Calculated properties

formula, space group, functional, mean distance from Re to its 6 nearest neighbours [Å]
Re₃S₅Te, "Cm, monoclinic", r2SCAN+D3(BJ), 2.450